Simulation summary

Task: estimate the r2SCAN+rVV10 result for monoclinic BaAuCrTe₃ (space group P2₁/m).
Answer: tellurium 5s occupation number per atom 1.8, normalized first moment of the occupied Te 5s projected density of states about the VBM -11.61 eV, tellurium 5p occupation number per atom 4.8 and normalized first moment of the occupied Te 5p projected density of states about the VBM -3.12 eV